crystal  symmetry  case  theory  remark  result
amorphous In-Zn-O with In:Zn = 1:5  -  In atom (neighbours O at 2.11, 2.13, 2.19 and 2.19 Å; nearest metal Zn at 3.05 Å; 1.94 Å from the defect) with the most spin in its sphere at an O vacancy (charge +1; the missing O was bonded to 3 In; nearest metals In at 1.9 Å, In at 2.2 Å, In at 2.9 Å, Zn at 3.1 Å and Zn at 3.2 Å)  LAK on r²SCAN geometries  a learned potential made the glass; it may ionize in a larger cell; this form is never the stable one in HSE06  s-like net spin within the atom's PAW radius 0.063 electrons; p-projected spin density integrated over the atomic PAW sphere 0.048 electrons; d-orbital spin population in the atom's PAW sphere 0.010 electrons
gaseous ScOCl  -  name: chlorooxoscandium  ωB97X-D3(BJ)  -  harm. freq. (mode 1/3, ascending) 129 cm-1; harm. freq. (mode 2/3, ascending) 397 cm-1; harm. freq. (mode 3/3, ascending) 1020 cm-1
amorphous MoO3 with an OH density of 4.1 nm⁻², as a model of native Mo oxide  -  reaction O-H* + HfCp(OMe)3 → O-Hf(OMe)3* + CpH (HfCp(OMe)3 = (cyclopentadienyl)trimethoxohafnium), surface cell area 1.46 nm²  rev-vdW-DF2//r²SCAN+rVV10  r2SCAN+rVV10 missed its lab check on barriers; one patch of a glass that a learned potential made  apparent barrier (transition state vs. separated reactants) -0.79 eV
4H-carborundum  -  pair made of an interstitial O atom and a Ti-for-Si substitution, 4H polytype, charge state 0, point group Cs  RPBE at r²SCAN's lattice  the structure may be metastable in r2SCAN  oxygen–carbon bond distance in the defect center 1.408 Å
adsorbate-free Si(100) with buckled Si-Si dimers in a p(2×2) arrangement  -  F atom (bonded to Si of the surface; one of 3 alike) of reacted SF6 (split into F3S (on Si) and 3 × F (on Si)), areal coverage of 0.85 per square nanometer  HSE06 ΔSCF on r²SCAN+rVV10 geometries  its lab check passed, but had no case like this; other products may be lower  F 1s binding energy (referenced to the vacuum level of the adsorbate-free surface, calibrated to one measured line) 690.37 eV
pair of neutral Na and Si atoms in vacuum  -  lowest state found, E(AB) − E(A) − E(B)  scalar-relativistic r²SCAN  not checked against measurements  E_int at R = 0.8 Å 94.65 eV; E_int at R = 0.9 Å 58.64 eV; E_int at R = 1 Å 38.01 eV; E_int at R = 1.1 Å 25.74 eV; E_int at R = 1.2 Å 18.10 eV; E_int at R = 1.3 Å 13.07 eV
a-InGaZnO4  -  In atom (neighbours O at 2.10, 2.11, 2.18, 2.20 and 2.20 Å; nearest metal Zn at 3.28 Å), quenched sample no. 1, free of defects  LAK ΔSCF on r²SCAN geometries  not checked against measurements; a learned potential made the glass  In 3d XPS binding energy shift vs. the mean over In atoms in the defect-free film 0.53 eV
(001)-oriented polar orthorhombic Hf0.5Zr0.5O2 (space group Pca2_1) between short-circuited titanium-terminated TiN(111) electrodes  -  8 cation planes thick, ordered alloy, rock-salt TiN strained to fit the film, abrupt single-domain model, polarization counted from cubic fluorite, with 1/2 O added for each outermost cation at its top interface, at the bottom electrode  PBEsol on r²SCAN+rVV10 geometries  the same calculation in r2SCAN+rVV10 missed its lab check; includes any change in the interface's bonding  change in electron Schottky barrier height on polarization reversal (P away from minus toward the electrode) 0.28 eV
gas-phase dissociative attachment (e + Co(SiH3)(CO)3 → CO + Co(SiH3)(CO)2⁻)  -  -  r²SCAN-D4//ωB97X-D3(BJ)  not checked against measurements; the double hybrid and the other functionals disagree  E_th (thermochemical, 0 K) 0.00 eV
amorphous oxide with a metal composition of In:Ga:Zn = 10:1:1  -  O atom (bonded to 4 In; 3.70 Å from the defect) at an O vacancy holding two H (charge +2; as one H on metal and a hydroxyl; the missing O was bonded to 4 In; nearest metals In at 2.1 Å, In at 2.2 Å, In at 2.3 Å, In at 2.3 Å and In at 3.4 Å)  r2SCAN meta-GGA  such values missed their lab check; a learned potential made the glass  ¹⁷O QCC (C_Q) 2.75 MHz; electric-field-gradient (EFG) asymmetry η 0.36
Lu3Ru2Ge3  Cmcm  r2SCAN structure, axes a < b < c  HSE06 hybrid DFT  -  average Fermi velocity 4.33 ×10⁵ m/s
hydroxylated (-111)-oriented monoclinic ZrO2 with 4.5 bridging OH nm⁻², plus 1.5 adsorbed HF nm⁻²  -  reaction HF(g) → HF(surface, split or whole), 1.33 nm² supercell  HSE06//r²SCAN+rVV10  not checked against measurements; a rebuilt layer, which a real surface needn't reach  avg. reaction energy, zero to current coverage -1.65 eV; mean ΔE_rxn from 0.8 nm⁻² up to this coverage -1.63 eV
hydroxyl-terminated α-Al2O3(0001) (15.3 μ-OH/nm²)  -  band of the bend of OH bonded to two Al (the 2nd highest in wavenumber of 3 such; 2 modes per cell) at the reacting site before the step O-H* + SiCl4 → O-SiCl3* + HCl, 1.4 nm² surface cell  r²SCAN+rVV10  not checked against measurements; less sure, as it couples to atoms that were held  surface-normal component of the infrared intensity per cell 4.6 km/mol
H interstitial in amorphous In-Ga-Zn-O (In:Ga:Zn = 3:1:1)  -  E_F at the CBM, referenced to ½H2  DD-PBE0  a learned potential made the glass; not checked against measurements  site-to-site variation (standard deviation) of ΔH_f for the defect with charge +1 0.22 eV; std. dev. of ΔE_f among defect sites (charge state -1, only hydride sites kept at -1) 0.25 eV
HfO2  Pca21  Ce on Hf's site  HSE06 hybrid DFT  this charge state isn't settled  nearest-neighbor Ce-O distance (charge state -2) 2.23 Å; cerium displacement from the lattice site in the -2 charge state 0.11 Å
amorphous oxide with a metal composition of In:Ga:Zn = 2:3:1  -  O atom (bonded to 2 In and 2 Ga; 2.85 Å from the defect) at interstitial H (charge -1; as H on metal; nearest metals In at 1.8 Å, In at 2.1 Å, Ga at 2.9 Å, In at 3.0 Å and Ga at 3.4 Å)  r2SCAN meta-GGA  such values missed their lab check; a learned potential made the glass; usually not the lowest form at this charge  ¹⁷O QCC (C_Q) 3.52 MHz; electric-field-gradient (EFG) asymmetry η 0.46